crystal  symmetry  case  experiment  theory  remark  ionisation energy [eV]
HfO$_2$  -  (001) thin film, about 10 Å thick, with Se for the outermost O  -  DFT-LDA  -  6.43
Al2O3  -  (0001) film, about 11 Å thick, with Y for the outermost Al  -  GGA-PBEsol  -  1.76
delafossite CuLaO$_2$(11$\bar{2}$0)  -  5.7 Å film  -  GGA-PBE  -  3.25
AlGa$_2$N$_3$(010)  Imm2  4.7 Å film  -  GGA-PBEsol  -  5.42
CuNbO3  C2/m  (100) surface, 5.1 Å film  -  HSE  -  6.92
HfZrSe4  C2/m  sheet, 2 layers  -  GGA-PBEsol  -  5.46
Al5GaN6  P31m  (10-10) surface, 4.7 Å film  -  r²SCAN  -  5.54
PtPdSe2S2  P21/c  (001) surface, 11.3 Å film  -  GGA-PBE  -  4.59
Co$_2$NbScSb$_2$(11$\bar{2}$0)  R3m  8.3 Å film  -  GGA-PBE  -  4.11
Pb2SSe  P4mm  (110) surface, 15.3 Å film  -  DFT-LDA  -  4.82
delta-GaSe  -  two-dimensional (2D) nanosheet, 4 layers  GaSe (phase not stated): ionisation energy 5.4 eV  PBE+D3  doubtful  5.20
Sb$_2$SeTe$_2$  -  two-dimensional (2D) nanosheet  -  DFT-LDA  doubtful  5.26
ordered In$_{0.5}$Ga$_{0.5}$Se  R3m  two-dimensional (2D) nanosheet, 1 layer  -  PBE0@PBE  doubtful  6.68
ZrS$_2$  -  two-dimensional (2D) nanosheet, under +1% of biaxial strain in its plane  -  r²SCAN  -  6.86
AlTlPAs(010)  Pm  14.6 Å film  -  HSE06+D3(BJ)  -  5.46
zinc-blende GaAs(110)  F$\bar{4}$3m  12.2 Å film  ionisation energy 5.49 eV ((110) face, photothreshold)  HSE06@PBE  -  5.27
ordered Si$_{0.5}$Sn$_{0.5}$(100)  Ama2  6.3 Å film, hydrogen-capped  -  WC  -  4.68
ordered W$_{0.5}$Mo$_{0.5}$STe  Cm  two-dimensional (2D) nanosheet, 1 layer  -  HSE06@PBE  -  5.16
MoSeTe  -  neutral Te-on-Se antisite defect in a sheet, 36-atom cell  -  HSE06@PBE  doubtful  5.51
ordered In$_{0.5}$Ga$_{0.5}$Sb$_{0.5}$As$_{0.5}$(11$\bar{2}$0)  R3m  8.6 Å film  -  DFT-LDA  -  4.92
HfSe$_2$  P6$_3$/mmc  two-dimensional (2D) nanosheet, 1 layer  -  PBE+D3(BJ)  -  6.33
ScGe$_2$SbSe$_5$  P3m1  two-dimensional (2D) nanosheet, 1 layer  -  rev-vdW-DF2  doubtful  5.11
wurtzite GaP(10$\bar{1}$0)  P6$_3$mc  13.3 Å film  GaP (F-43m): ionisation energy 6.01 eV  PBEsol+SOC  -  5.24
berndtite (SnS$_2$)  P$\bar{3}$m1  two-dimensional (2D) nanosheet, 4 layers  SnS2 (P-3m1): ionisation energy 6.44 eV (single crystal, 300 K, slight surface contamination, possible band bending, XPS)  PBE+D3(BJ)  -  6.62
4H-Ge(0001)  -  19.7 Å film, hydrogen-capped  -  PBE0  -  4.87
tetragonal rutile SnO$_2$(100)  -  9.5 Å film  SnO2 (P42/mnm): ionisation energy 7.9 eV  PW91  -  8.15
HfZrO4  P21/c  (001) surface, 10.8 Å film  -  GGA-PBEsol  -  6.55
CdCl2  R-3m  sheet, 3 layers  -  PBEsol+D3(BJ)  -  7.95
BiOBr  -  two-dimensional (2D) nanosheet  -  PBE0@PBE  -  8.32
NaAsF$_6$(001)  Fm$\bar{3}$m  12.1 Å film  -  GGA-PBEsol  -  9.66
In$_2$Sb$_4$Se$_6$Te$_3$  -  two-dimensional (2D) nanosheet  -  r²SCAN  -  5.57
ordered GaTeCl$_{0.5}$I$_{0.5}$  P2/m  two-dimensional (2D) nanosheet, 1 layer  -  PBE+D3(BJ)  doubtful  6.07